LiYZr2O6 in Pca21, #29 was studied in r2SCAN meta-GGA, where its theoretical density equals 5.09 g/cc, its E_hull (compound itself excluded from the hull) equals 19 meV/atom and its energy of cohesion equals 6.95 eV atom⁻¹.
Within r2SCAN+rVV10, Li2Lu3P4 in R-3m, #166 is found to have a theoretical density of 6.36 g/cc, an E_hull (compound itself excluded from the hull) of 78 meV/atom, an energy of cohesion of 4.84 eV atom⁻¹ and a density of states at the Fermi level of 0.28 per eV per atom.
MnCrO2(OH)2 in P21/c, #14 was studied in r2SCAN+U, where its theoretical density equals 4.49 g/cc.
Within r2SCAN meta-GGA, Ti9Ge in Amm2 is found to have a theoretical density of 4.98 g/cc, an E_hull (compound itself excluded from the hull) of 59 meV/atom, an energy of cohesion of 4.74 eV atom⁻¹ and a density of states at the Fermi level of 0.95 per eV per atom.
Within DFT (PBE), thallium bismuth selenide in R-3m, #166 is found to have a theoretical density of 7.18 g/cc, an E_hull (compound itself excluded from the hull) of 75 meV/atom and an energy of cohesion of 2.82 eV atom⁻¹.
ScRhB4 in Cmmm, #65 was studied in DFT (PBE), where its theoretical density equals 5.56 g/cc, its E_hull (compound itself excluded from the hull) equals 10 meV/atom, its energy of cohesion equals 6.41 eV atom⁻¹ and its density of states at the Fermi level equals 0.20 per eV per atom.
Within r2SCAN meta-GGA, Cu2AlBS4 in Pc, #7 is found to have a theoretical density of 3.76 g/cc, an E_hull (compound itself excluded from the hull) of 13 meV/atom and an energy of cohesion of 4.37 eV atom⁻¹.
Within DFT (PBE), Li2MgB2F2 in R3m, #160 is found to have a theoretical density of 2.35 g/cc, an energy of cohesion of 4.40 eV atom⁻¹ and a density of states at the Fermi level of 0.07 per eV per atom.
TlAs4O6Br in P6/mmm, #191 was studied in rev-vdW-DF2, where its theoretical density equals 5.08 g/cc and its E_hull (compound itself excluded from the hull) equals -2 meV/atom.
Within r2SCAN+rVV10, potassium heptafluoroprotactinate(V) in C2/c, #15 is found to have a theoretical density of 4.95 g/cc and an energy of cohesion of 5.29 eV atom⁻¹.
Sc2AgAl in Fm-3m was studied in DFT (PBE), where its theoretical density equals 4.62 g/cc, its E_hull (compound itself excluded from the hull) equals 6 meV/atom, its energy of cohesion equals 3.91 eV atom⁻¹ and its density of states at the Fermi level equals 0.74 per eV per atom.
Na2SnS3 in Cc, #9 was studied in r2SCAN meta-GGA, where its theoretical density equals 2.90 g/cc, its E_hull (compound itself excluded from the hull) equals 59 meV/atom and its energy of cohesion equals 3.35 eV atom⁻¹. As measured, Na2SnS3 (α (low-temperature), monoclinic, C2/c) has a density of 3.39 g/cm³ (experimental density).
lead selenide in I4/m, #87 was studied in r2SCAN+rVV10, where its theoretical density equals 7.10 g/cc and its energy of cohesion equals 3.37 eV atom⁻¹. In the lab, PbSe (Fm-3m) shows a density of 8.15 g/cm³ (300 K) and a cohesive energy of 523 kJ/mol, or 2.71 eV per atom (heats of formation).
Within r2SCAN+rVV10, thenardite-type cadmium orthosilicate is found to have a theoretical density of 6.08 g/cc and an energy of cohesion of 4.81 eV atom⁻¹.
MgNbS2Cl in P3m1, #156 was studied in r2SCAN+rVV10, where its theoretical density equals 3.85 g/cc and its energy of cohesion equals 4.80 eV atom⁻¹.
Within r2SCAN meta-GGA, MgMnF6 in R-3, #148 is found to have a theoretical density of 3.43 g/cc, an E_hull (compound itself excluded from the hull) of -88 meV/atom and an energy of cohesion of 4.40 eV atom⁻¹. Experimentally, it has a density of 3.39 g/cm³ (LiSbF6 type, X-ray density).